Formula; Symmetry; System; Theory; Remark; Result
amorphous 1:4:1 indium-gallium-zinc oxide; -; "O atom (neighbours Ga at 1.86 Å (which has 4 O), Zn at 2.05 Å (4 O), Zn at 2.10 Å (5 O), Ga at 2.14 Å (5 O); 5.52 Å from the defect) at an O vacancy holding one H (charge 0; as H on metal; the missing O was bonded to 2 Ga; nearest metals Ga at 1.8 Å, Ga at 2.5 Å, Zn at 2.7 Å, Ga at 2.8 Å and Zn at 3.0 Å)"; HSE06 on r2SCAN geometries; "not checked against measurements; a learned potential made the glass; this form is never the stable one in HSE06"; "isotropic ¹⁷O hyperfine coupling -62.9 MHz; principal ¹⁷O hyperfine value (smallest in size) -48.4 MHz; principal ¹⁷O hyperfine value (middle in size) -48.6 MHz; principal ¹⁷O hyperfine value (largest in size) -91.6 MHz"
bixbyite indium(III) oxide; Ia-3; F–N complex (F_O–N_O), charge +1, spin 1/2, about C1 symmetry, nucleus: In with 5 O at 2.17 to 2.21 Å and 1 N at 2.21 Å, 2.21 Å from the atom with the most spin; PBEsol on HSE06 geometries; the isotropic part lacks core polarization; "isotropic ¹¹⁵In hyperfine coupling a -164 MHz; axial ¹¹⁵In hyperfine coupling b (A∥ = a + 2b) -1.55 MHz"
conversion of adsorbed MoO2Br2 and adsorbed aluminum into adsorbed MoO2Br and adsorbed AlBr on Mo(110); -; -; rev-vdW-DF2; close to its periodic image, so may depend on the cell's size; "Mo-Br distance in the transition state (breaking bond) 3.32 Å; Br-Al distance in the transition state (forming bond) 3.14 Å; magnitude of the transition state's imaginary frequency (rigid slab) 73 cm-1; net Bader charge on the adsorbate in the transition state -1.84 e; zero-point correction to the forward barrier -0.02 eV"
a Ge dangling bond (backed by two Si and one Ge) near the interface of SiO2 on relaxed Si0.25Ge0.75(001); -; 1.4 Å into the Si0.25Ge0.75 from interface 1, total charge 0, reaction: Ge• + HF → Ge-F + H; r2SCAN; "one path at one site in one model; the released atom ends up bonded, not free; not checked against measurements"; "energy of the initial state relative to the neutral dangling bond alone and HF in the gas -0.29 eV; energy of the transition state relative to the neutral dangling bond alone and HF in the gas 1.34 eV; energy of the final state relative to the neutral dangling bond alone and HF in the gas 0.02 eV; reaction energy from separated reactants to separated products 1.25 eV"
splitting of surface-bound Al(N(CH3)3) into Al and N(CH3)3 adsorbates on a RuAl(100) slab terminated by a layer of aluminum; -; -; rev-vdW-DF2; "this method missed its lab check; only an estimate, as no saddle converged"; activation barrier from the adsorbed reactant 0.20 eV
fluorinated β-Ga2O3(010), θ(F) = 11.6 nm⁻²; -; reaction Ga(CH3CN)2* + 3 F* → Ga vacancy + GaF3(CH3CN)2(g) at a top Ga atom (originally bonded to 3 F and 2 O), simulation cell with a 1.37 nm² cross-section parallel to the surface; r2SCAN+rVV10; "not checked against measurements; a state may be metastable; the surface is metastable, as it has a lower form"; desorption energy of the etch product 5.19 eV
MoP; P-6m2; free-standing 1.75 nm thick (0001) film, 11 atomic layers, both faces Mo-terminated, with 5.5 H atoms/nm² adsorbed in an ordered layer on the top face, 300 K, current along [1-100]; PBEsol + non-self-consistent spin-orbit coupling on rescaled r2SCAN geometries; not checked against measurements; "ballistic conductance per width 13.4 G₀/nm; ballistic conductance per cross-sectional area 0.596 ×10¹⁵ S/m²; ratio to the bulk's ballistic conductance per area 0.963; ratio to the bulk's conductivity (at the same constant relaxation time) 0.581; ratio to the clean film's ballistic conductance (along the same crystal direction) 0.960"
a free-standing (001) film of 6 cation layers cut from tetragonal (P42/nmc) Hf0.5Zr0.5O2; -; indexed on a 3.6 × 3.6 × 5.2 Å cell, Hf and Zr in alternate planes, with 1 × (3 O replaced by 2 N) on each face per 26 Å² cell; HSE06 on r2SCAN+rVV10 geometries; not checked against measurements; energy of the crystal that it was cut from relative to the bulk monoclinic (P21/c) phase 124.3 meV per cation
CO adsorbed on Si(100)-(2×1) with one NH2 and one H per dimer, all NH2 on the same side of the row; -; molecular adsorption, coverage 0.85 nm⁻²; rev-vdW-DF2//r2SCAN+rVV10; "not checked against measurements; at best metastable, as a reacted form is lower in r2SCAN+rVV10"; adsorption energy (negative if bound) -0.15 eV
lone Ti adatom on TiN(111) with O filling all the sites that the next N layer would occupy; -; -; rev-vdW-DF2; "the same calculation in r2SCAN+rVV10 missed its lab check on barriers; an idealized termination"; hopping diffusion barrier in the easiest direction 1.376 eV
IrAl; Pm-3m; free-standing 0.83 nm diameter [100] nanowire, 12 atoms per repeat, as Al6Ir6; RPBE on rescaled r2SCAN geometries; this method missed its lab check on elements' work functions; work function 4.38 eV
bare Ru(0001) surface; -; inhibitor layer of CF3COOH (bound by CF3COOH → C2O2F3* + ½ H2), cell footprint 1.57 nm²; RPBE//r2SCAN+rVV10; r2SCAN+rVV10 missed its lab check on layers' densities and losses; "reaction energy per added molecule (from 0 to 0.6 per nm²) -0.60 eV; reaction energy per added molecule (from 0.6 to 1.3 per nm²) -0.48 eV; reaction energy per added molecule (from 1.3 to 1.9 per nm²) -0.48 eV; reaction energy per added molecule (from 1.9 to 2.5 per nm²) -0.45 eV; reaction energy per added molecule (from 2.5 to 3.8 per nm²) -0.43 eV; reaction energy per added molecule (from 3.8 to 4.4 per nm²) -0.35 eV"
bare CoSi2(111) slab whose topmost trilayer is Si–Co–Si; -; "surface Si atom (bonded to 3 Co and 3 Si, and to O of the adsorbate; 0.1 Å below the adsorbate-free surface's top heavy atom) beside intact adsorbed HCOOH, at a coverage of 0.91/nm²"; RPBE ΔSCF on r2SCAN+rVV10 geometries; "its lab check passed, but had no case like this; at best metastable, as a reacted form is lower"; "core-level Si 2p3/2 binding energy (from the Fermi level, calibrated to one measured line) 99.78 eV; core-level Si 2p3/2 binding-energy shift (relative to the substrate's own line) 0.28 eV"
HCN/IrSi(011), Si-terminated, axes b < a < c; -; -; detailed balance with unit sticking on optB88-vdW//rev-vdW-DF2; the same calculation in rev-vdW-DF2 missed its lab check on binding energies; "log10 of the desorption rate constant in s⁻¹ (200 °C) 5.3; log10 of the desorption rate constant in s⁻¹ (300 °C) 7.3; log10 of the desorption rate constant in s⁻¹ (400 °C) 8.7"
a free-standing (211) film of 5 cation layers cut from antipolar orthorhombic (Pbca) ZrO2; -; indexed on a 10.1 × 5.3 × 5.1 Å cell, at +1.5% biaxial strain, bare; r2SCAN+rVV10; "not checked against measurements; the k-mesh can miss a band edge"; "ionisation energy (mean of both faces) 6.97 eV; electron affinity (mean of both faces) 3.00 eV; calculated band gap (counting any surface states) 3.97 eV"
Ta2AlC; P63/mmc; interstitial H, another low site, H next to 3 Ta and 3 Al and 1 C, 2.09 Å from the nearest ideal Ta site; r2SCAN; -; "vibrational energy ħω of H in the fixed host (lowest of three modes) 96 meV; vibrational energy ħω of H in the fixed host (middle of three modes) 96 meV; vibrational energy ħω of H in the fixed host (highest of three modes) 138 meV"